At the TASK level, InGa4AlSb6 in P3m1 shows a hole mass (harmonic mean over directions) of 0.130 m_e.
According to r2SCAN meta-GGA, As2ZrO5 in Cmc21 has a hole mass (harmonic mean over directions) of 1.778 m_e.
According to r2SCAN meta-GGA, Mg2Cd3SSe4 in Imm2 has a hole mass (harmonic mean over directions) of 0.672 m_e.
According to rVV10, MoW3S12 in P4 has a hole mass (harmonic mean over directions) of 1.411 m_e, a shear modulus (Hill average) of 15.68 GPa, a Young's modulus (Hill average) of 41.04 GPa, a highest zone-centre vibration of the computed cell of 529.6 cm⁻¹ and a Poisson's ratio (Hill average) of 0.309.
At the r²SCAN+D3(BJ)-ATM level, In2Ga4AlP7 in Imm2 shows a hole mass (harmonic mean over directions) of 0.289 m_e.
According to DFT (PBEsol), In2P2S2TeSe5 in P1 has a hole mass (harmonic mean over directions) of 0.685 m_e, a shear modulus (Hill average) of 10.86 GPa, a Young's modulus (Hill average) of 27.58 GPa, a highest zone-centre vibration of the computed cell of 519.2 cm⁻¹, an energy of mixing from InPSSe3 and InPSTe3 in the P1 structure of 5.879 meV/atom and a Poisson's ratio (Hill average) of 0.270.
At the r2SCAN meta-GGA level, Bi3SbO2S4 in Cm shows a hole mass (harmonic mean over directions) of 0.629 m_e.
According to DFT-LDA, Rb4TlBr5 in I4 has a hole mass (harmonic mean over directions) of 0.963 m_e and a highest zone-centre vibration of the computed cell of 111.1 cm⁻¹.
According to DFT (PBEsol), NaIrS2 in P-3m1 has a hole mass (harmonic mean over directions) of 0.887 m_e, a shear modulus (Hill average) of 40.33 GPa, a Young's modulus (Hill average) of 103.2 GPa, an elastic constant C11 of 178.9 GPa and an elastic constant C12 of 62.44 GPa.
At the DFT (PBEsol) level, LiBSe2 in I-42d shows a hole mass (harmonic mean over directions) of 0.363 m_e, a shear modulus (Hill average) of 28.09 GPa, a Young's modulus (Hill average) of 72.51 GPa, an elastic constant C11 of 106.2 GPa and an elastic constant C12 of 27.00 GPa.
At the r²SCAN+rVV10 level, Pb2Ge3SeTe4 in Imm2 shows a hole mass (harmonic mean over directions) of 0.181 m_e.
According to PBEsol+D3(BJ), MgSiO3 in Pmma has a hole mass (harmonic mean over directions) of 1.998 m_e.